r2SCAN+rVV10 gives PH3 on bare CoSi2(111) terminated by a Si-Co-Si trilayer (coverage 0.91 per nm², intact) (remark: not checked against measurements) a ΔE_ads (negative means binding) of -1.75 eV.